{"compound": "Ca₂AuZn₂As₃", "space_group": "#194", "method": "HSE06", "calculated band gap Eg [eV]": 0.0}
{"compound": "La3HfSe6", "space_group": "Pnnm", "method": "r2SCAN+rVV10", "mean Bader basin volume V_Bader of La [Å^3]": 21.6, "mean Bader basin volume V_Bader of Hf [Å^3]": 13.9, "mean Bader basin volume V_Bader of Se [Å^3]": 30.4}
{"compound": "Ag6ZnGa", "space_group": "P-1", "method": "r2SCAN", "interband imaginary permittivity ε″ at 0.5 eV": 78, "interband imaginary permittivity ε″ at 0.75 eV": 57, "interband imaginary permittivity ε″ at 1 eV": 42, "interband imaginary permittivity ε″ at 1.25 eV": 24, "interband imaginary permittivity ε″ at 1.5 eV": 15, "interband imaginary permittivity ε″ at 2 eV": 8.2}
{"compound": "ScNbMo₁₄", "space_group": "#65", "method": "r2SCAN", "real dielectric function ε1(633 nm)": -4.6, "imaginary part of the dielectric constant at a wavelength of 633 nm": 30}
{"compound": "OsTe₂Cl₁₂", "space_group": "#2", "system": "189Os Mössbauer spectroscopy", "method": "r2SCAN+rVV10", "Os isomer shift relative to a ¹⁸⁹Ir source [mm/s]": 0.92}
{"compound": "Nb₄SnB₃", "space_group": "#194", "method": "r2SCAN", "formation energy per atom [eV/atom]": -0.6}
{"compound": "TiNiRhAl", "space_group": "F-43m", "method": "r2SCAN", "C11 [GPa]": 241, "C12 [GPa]": 171, "C44 [GPa]": 116}
{"compound": "CoPd₃Ge₄", "space_group": "#6", "method": "r2SCAN", "calculated band gap Eg [eV]": 0.0}